Compound; Symmetry; measured; Theory; Remark; Result
TiN on Ga2AsP(001); -; -; r2SCAN meta-GGA; -; interface energy 1.49 J/m^2
monolayer MgBr2 stacked on monolayer CdPSe3; -; -; r²SCAN+rVV10 with HSE06 band edges; -; conduction band offset E_c(top layer) − E_c(bottom layer) 1.70 eV
Al0.25Ga0.75P0.75Sb0.25/Al0.9375Ga0.0625As0.3125P0.6875 (substrate: AlAs0.625P0.375(001)); -; -; HSE06 + SOC; -; "conduction band offset E_c(second layer) − E_c(first layer) -0.418 eV; valence band offset E_v(first layer) − E_v(second layer) 0.846 eV; calculated bandgap of the first layer 1.56 eV; calculated bandgap of the second layer 1.99 eV"
Y2C(0001) [R-3m] grown on NiSb2(010) [Pnnm]; -; -; r²SCAN+rVV10; -; "work of separation 2.44 J/m^2; shortest nearest-neighbour distance across the interface 2.96 Å; contact potential difference V_CPD -0.585 eV"
Mo3Si(110) [Pm-3n] grown on NdCd(110) [Pm-3m]; -; -; r²SCAN+rVV10; -; "work of separation 2.93 J/m^2; shortest nearest-neighbour distance across the interface 2.76 Å; contact potential difference V_CPD 0.710 eV"
monolayer MoxW1−xTe2 (x = 0.25) stacked on monolayer WTe2; -; -; r²SCAN+rVV10; -; "binding energy per unit area 17.2 meV/Å^2; d_int 3.90 Å; potential step due to the interface dipole 0.0168 eV"
Cmc21 Rb2Se3(110) on R-3m AgScO2(01-12); -; -; r²SCAN+rVV10 with HSE06 band edges; -; "valence band offset E_v(film) − E_v(substrate) 0.874 eV; conduction band offset E_c(film) − E_c(substrate) -1.10 eV"
NaHoS2(10-14) [R-3m]/Co3O4(100) [Fd-3m]; -; -; r²SCAN+rVV10 with HSE06 band edges; 4f levels left out; "valence band offset E_v(film) − E_v(substrate) 0.334 eV; conduction band offset E_c(film) − E_c(substrate) 0.243 eV"
Im-3m Li(110) on Fm-3m Co2MnGe(110), fit 4; -; -; r²SCAN+rVV10; -; "work of separation 2.04 J/m^2; shortest nearest-neighbour distance across the interface 2.50 Å; contact potential difference V_CPD -1.37 eV"
manganese mononitride; F-43m, cubic; -; r²SCAN+rVV10; -; mass of Mg taken up in step 1 relative to initial sample mass 8.8 %
In(110) [I4/mmm]/SiC(110) [F-43m]; -; In on SiC (6H): Schottky barrier for electrons = 0.84 eV (300 K, n-type, I-V); r²SCAN+rVV10 with HSE06 band edges; this method failed a lab check: a barrier's change between two metals on one substrate; "Schottky barrier to the conduction band 0.611 eV; Schottky barrier to the valence band 1.61 eV"
monolayer PtSe2 stacked on monolayer InSe; -; -; HSE06 with r²SCAN's spin-orbit shift; -; "calculated bandgap of the bottom layer 2.39 eV; calculated bandgap of the top layer 1.74 eV"